We ran r2SCAN ΔSCF on r2SCAN+rVV10 geometries on a C atom (in C2H5; bonded to 2 H and C, and to Si of the surface) of reacted GaEt3 (split into C4H10Ga (on Si) and C2H5 (on Si)) on bare Si(100), with buckled dimers (p(2×2)) (coverage 0.85 per nm²) (remark: not checked against measurements; other products may be lower) and found that its core-level C 1s binding-energy shift (relative to C bonded to 2 H, C and Ga in gaseous GaEt3) is -0.27 eV, its initial-state part of the C 1s shift (relative to C bonded to 2 H, C and Ga in gaseous GaEt3) is 1.37 eV and its final-state (screening) part of the C 1s shift (relative to C bonded to 2 H, C and Ga in gaseous GaEt3) is -1.64 eV.
We ran ωB97X-D3(BJ) on the reactant complex of the gas-phase insertion Co(tmeda)Cl2 + SiCl2 → Co(SiCl3)(tmeda)Cl (quartet; tmeda: tetramethylethylenediamine) and found that its net spin population on the first reactant fragment is 2.92.